Computed values

1. La2Ni2GeSi [P4mm]: r2SCAN meta-GGA interband imaginary permittivity ε″ at 3 eV 12, interband imaginary permittivity ε″ at 5 eV 10
2. ε-Cu₁₅Si₄: r2SCAN meta-GGA interband imaginary permittivity ε″ at 0.5 eV 119, interband imaginary permittivity ε″ at 0.75 eV 77, interband imaginary permittivity ε″ at 1 eV 46, interband imaginary permittivity ε″ at 1.25 eV 26, interband imaginary permittivity ε″ at 1.5 eV 18, interband imaginary permittivity ε″ at 2 eV 16
3. NbPt5Al4 [Pmmm]: r2SCAN meta-GGA interband imaginary permittivity ε″ at 0.5 eV 60, interband imaginary permittivity ε″ at 0.75 eV 47, interband imaginary permittivity ε″ at 1 eV 33, interband imaginary permittivity ε″ at 1.25 eV 26, interband imaginary permittivity ε″ at 1.5 eV 17, interband imaginary permittivity ε″ at 2 eV 11
4. AuHf₂P [R3̄m, #166]: r2SCAN meta-GGA interband imaginary permittivity ε″ at 3 eV 15, interband imaginary permittivity ε″ at 5 eV 8.8
5. Sn₃Au₂Sr₃ [Cmcm, #63]: r2SCAN meta-GGA interband imaginary permittivity ε″ at 0.5 eV 25, interband imaginary permittivity ε″ at 0.75 eV 23, interband imaginary permittivity ε″ at 1 eV 13, interband imaginary permittivity ε″ at 1.25 eV 13, interband imaginary permittivity ε″ at 1.5 eV 15, interband imaginary permittivity ε″ at 2 eV 18
6. CuPd₇Sb₂ [I4/mmm, #139]: r2SCAN meta-GGA interband imaginary permittivity ε″ at 0.5 eV 60, interband imaginary permittivity ε″ at 0.75 eV 39, interband imaginary permittivity ε″ at 1 eV 32, interband imaginary permittivity ε″ at 1.25 eV 24, interband imaginary permittivity ε″ at 1.5 eV 17, interband imaginary permittivity ε″ at 2 eV 17
7. InThH [Cmcm, #63]: r2SCAN meta-GGA interband imaginary permittivity ε″ at 3 eV 12, interband imaginary permittivity ε″ at 5 eV 7.9
8. AlRhCa [Pnma, #62]: r2SCAN meta-GGA interband imaginary permittivity ε″ at 3 eV 9.1, interband imaginary permittivity ε″ at 5 eV 4.1
9. Cu₅Pt₃ [Cmmm, #65]: r2SCAN meta-GGA interband imaginary permittivity ε″ at 0.5 eV 68, interband imaginary permittivity ε″ at 0.75 eV 37, interband imaginary permittivity ε″ at 1 eV 31, interband imaginary permittivity ε″ at 1.25 eV 27, interband imaginary permittivity ε″ at 1.5 eV 24, interband imaginary permittivity ε″ at 2 eV 20
10. Ni₂ScAs₂ [P4/nmm, #129]: r2SCAN meta-GGA interband imaginary permittivity ε″ at 3 eV 11, interband imaginary permittivity ε″ at 5 eV 8.3
11. Zn₄CuY₅ [P4/mmm, #123]: r2SCAN meta-GGA interband imaginary permittivity ε″ at 3 eV 12, interband imaginary permittivity ε″ at 5 eV 5.0
12. In₂Rh₂Ba [P4/nmm, #129]: r2SCAN meta-GGA interband imaginary permittivity ε″ at 0.5 eV 69, interband imaginary permittivity ε″ at 0.75 eV 46, interband imaginary permittivity ε″ at 1 eV 43, interband imaginary permittivity ε″ at 1.25 eV 31, interband imaginary permittivity ε″ at 1.5 eV 24, interband imaginary permittivity ε″ at 2 eV 18
13. CuCa₂Sr [Cmcm, #63]: r2SCAN meta-GGA interband imaginary permittivity ε″ at 3 eV 2.8, interband imaginary permittivity ε″ at 5 eV 2.2
14. Ga₅Rh₂La [Immm, #71]: r2SCAN meta-GGA interband imaginary permittivity ε″ at 0.5 eV 46, interband imaginary permittivity ε″ at 0.75 eV 36, interband imaginary permittivity ε″ at 1 eV 33, interband imaginary permittivity ε″ at 1.25 eV 28, interband imaginary permittivity ε″ at 1.5 eV 24, interband imaginary permittivity ε″ at 2 eV 18
15. Zr6CuAu [Pm-3]: r2SCAN meta-GGA interband imaginary permittivity ε″ at 0.5 eV 72, interband imaginary permittivity ε″ at 0.75 eV 46, interband imaginary permittivity ε″ at 1 eV 49, interband imaginary permittivity ε″ at 1.25 eV 41, interband imaginary permittivity ε″ at 1.5 eV 46, interband imaginary permittivity ε″ at 2 eV 24
16. Ga₂Au₂Mg₂Ca [R3̄m, #166]: r2SCAN meta-GGA interband imaginary permittivity ε″ at 3 eV 11, interband imaginary permittivity ε″ at 5 eV 5.8
17. PdNiSrSb₂ [P4/nmm, #129]: r2SCAN meta-GGA interband imaginary permittivity ε″ at 0.5 eV 67, interband imaginary permittivity ε″ at 0.75 eV 39, interband imaginary permittivity ε″ at 1 eV 26, interband imaginary permittivity ε″ at 1.25 eV 14, interband imaginary permittivity ε″ at 1.5 eV 11, interband imaginary permittivity ε″ at 2 eV 7.2
18. SnZn₅Y₂ [Cmcm, #63]: r2SCAN meta-GGA interband imaginary permittivity ε″ at 0.5 eV 51, interband imaginary permittivity ε″ at 0.75 eV 46, interband imaginary permittivity ε″ at 1 eV 32, interband imaginary permittivity ε″ at 1.25 eV 34, interband imaginary permittivity ε″ at 1.5 eV 26, interband imaginary permittivity ε″ at 2 eV 20
19. HfZrAu2Ge4 [P4mm]: r2SCAN meta-GGA interband imaginary permittivity ε″ at 3 eV 17, interband imaginary permittivity ε″ at 5 eV 9.6
20. TmAlGe [Cmcm]: r2SCAN meta-GGA interband imaginary permittivity ε″ at 0.5 eV 21, interband imaginary permittivity ε″ at 0.75 eV 20, interband imaginary permittivity ε″ at 1 eV 29, interband imaginary permittivity ε″ at 1.25 eV 25, interband imaginary permittivity ε″ at 1.5 eV 21, interband imaginary permittivity ε″ at 2 eV 24
21. AuRh₂Y₂ [P4/mbm, #127]: r2SCAN meta-GGA interband imaginary permittivity ε″ at 3 eV 13, interband imaginary permittivity ε″ at 5 eV 6.5
22. Rh₅Mg₂B₂Sb [P4/mbm, #127]: r2SCAN meta-GGA interband imaginary permittivity ε″ at 3 eV 15, interband imaginary permittivity ε″ at 5 eV 7.3
23. LaCa₂SiN [P4/mmm, #123]: r2SCAN meta-GGA interband imaginary permittivity ε″ at 0.5 eV 11, interband imaginary permittivity ε″ at 0.75 eV 9.6, interband imaginary permittivity ε″ at 1 eV 8.4, interband imaginary permittivity ε″ at 1.25 eV 7.9, interband imaginary permittivity ε″ at 1.5 eV 7.6, interband imaginary permittivity ε″ at 2 eV 8.2
24. Al₅Ru [P6̄2m, #189]: r2SCAN meta-GGA interband imaginary permittivity ε″ at 3 eV 32, interband imaginary permittivity ε″ at 5 eV 13
25. Y2NiCu3Ga4 [P-4m2]: r2SCAN meta-GGA interband imaginary permittivity ε″ at 3 eV 8.4, interband imaginary permittivity ε″ at 5 eV 8.2
26. InZnAuSc [F4̄3m, #216]: r2SCAN meta-GGA interband imaginary permittivity ε″ at 3 eV 12, interband imaginary permittivity ε″ at 5 eV 7.8
27. AlRu₅Ti₂B₂ [P4/mbm, #127]: r2SCAN meta-GGA interband imaginary permittivity ε″ at 0.5 eV 64, interband imaginary permittivity ε″ at 0.75 eV 37, interband imaginary permittivity ε″ at 1 eV 30, interband imaginary permittivity ε″ at 1.25 eV 19, interband imaginary permittivity ε″ at 1.5 eV 17, interband imaginary permittivity ε″ at 2 eV 25
28. Ga₂Au₂YLa [P3̄m1, #164]: r2SCAN meta-GGA interband imaginary permittivity ε″ at 3 eV 7.8, interband imaginary permittivity ε″ at 5 eV 9.3
29. SnRh₄Mg₃ [P4/mmm, #123]: r2SCAN meta-GGA interband imaginary permittivity ε″ at 0.5 eV 20, interband imaginary permittivity ε″ at 0.75 eV 19, interband imaginary permittivity ε″ at 1 eV 19, interband imaginary permittivity ε″ at 1.25 eV 19, interband imaginary permittivity ε″ at 1.5 eV 20, interband imaginary permittivity ε″ at 2 eV 16
30. AlZn₄Ag₃La₂ [P4̄m2, #115]: r2SCAN meta-GGA interband imaginary permittivity ε″ at 0.5 eV 119, interband imaginary permittivity ε″ at 0.75 eV 59, interband imaginary permittivity ε″ at 1 eV 33, interband imaginary permittivity ε″ at 1.25 eV 23, interband imaginary permittivity ε″ at 1.5 eV 15, interband imaginary permittivity ε″ at 2 eV 13
31. SrAuZn2Si [Imm2]: r2SCAN meta-GGA interband imaginary permittivity ε″ at 3 eV 11, interband imaginary permittivity ε″ at 5 eV 5.8
32. HfZrO [P21/c]: r2SCAN meta-GGA interband imaginary permittivity ε″ at 3 eV 14, interband imaginary permittivity ε″ at 5 eV 8.7